Calculated properties

CCSD(T)//ωB97X-D3(BJ) predicts that the gas-phase dissociative electron attachment e⁻ + H2 → H⁻ + H (parent molecule: hydrogen) (remark: not checked against measurements) has a thermochemical threshold energy at 0 K of 3.71 eV.
ωB97M-V//ωB97X-D3(BJ) gives the gas-phase dissociative electron attachment e⁻ + Sn(NEtMe) → Sn⁻ + NEtMe (remark: not checked against measurements) a thermochemical threshold energy at 0 K of 1.32 eV.
PBE0-D3(BJ)//ωB97X-D3(BJ) gives the gas-phase dissociative ionization e⁻ + IrI2 → IrI⁺ + I + 2 e⁻ (remark: not checked against measurements; includes a large, rough spin-orbit shift) a thermochemical threshold energy at 0 K of 11.40 eV.
B2GP-PLYP-D3(BJ)//ωB97X-D3(BJ) predicts that the electron-induced cleavage of a free AsH(NH<sub>2</sub>) molecule into neutral AsH, the NH<sub>2</sub>⁺ fragment ion and 2 outgoing electrons (remark: not checked against measurements) has a thermochemical threshold energy at 0 K of 13.79 eV.